Computed values

InKO₂ (space group P6₃/mmc), -1% biaxial strain parallel to (112̄0) / PBEsol / εs 10
TiAg₃KSe₄ (space group P4̄3m) / GW (G₀W₀@HSE06) / calculated smallest direct gap 3.231 eV
Ti6Mn3Tl2In (space group Cmmm) / PBEsol (remark: doubtful: it relaxed to a cell whose proportions differ from the given one's by over 8%) / atomic volume 16 Å³/atom
Mn₆N (space group P3̄1m), +1.6% biaxial strain parallel to (0001) / r2SCAN (remark: without LO-TO splitting) / highest Γ-point phonon frequency 654 cm⁻¹
ordered ZrPtGe₀.₅Si₀.₅ (space group R3m) / TASK / calculated electronic band gap 1.6 eV
GaMoTi₂ (space group P4/mmm) / PET-OMat-S (machine-learned potential) / bulk elastic modulus 135 GPa
Mo₅V₃ (space group P4/mmm), -0.5% biaxial strain parallel to (001) / PBEsol / lowest Γ-point phonon frequency excluding acoustic modes (imaginary reported as negative) 71.59 cm⁻¹
AuSr₂ (space group Pnnm) / MACE-MPA-0 (machine-learned potential) / formation energy from the elements -0.6 eV per atom